Simulation summary

According to LDA, CaZnPH (space group P63mc) has a volume of 15.6 Å³ per atom. At the PBEsol level, BaCu4Se3 (space group Cmcm) (-1.5% (100) biaxial strain) shows a volume of 19.0 Å³ per atom. According to HSE06, Ag2AlBiO4 (space group P2/m) has a density of 7.480 g/cm³, a mean distance to the nearest neighbour of 2.026 Å, a lattice constant a of 5.799 Å, a lattice constant b of 3.205 Å, a lattice constant c of 6.501 Å and a β of the conventional cell of 108.6 °. According to GFN1-xTB (tight binding), Al5NPAs3 (space group R3m) (P = 3 GPa) has a volume of 19.0 Å³ per atom.